Calculated properties

The reaction Ge-H* + InMe3 → Ge-InMe2* + CH4 (ligand exchange on a hydrogen-ended surface) on Ge(111):H with one H bonded to each outermost Ge (1.25 nm² cell) was studied in r²SCAN+rVV10, where its d(In-Ge) of the new bond, product equals 2.63 Å.